Computed values

Q: What does MS0 give for a LaRhBN(001) slab [P4/nmm, tetragonal] (14.9 Å thick)?
A: The electronic density of states near the Fermi level (within about 0.2 eV) is 0.227 states/eV per atom.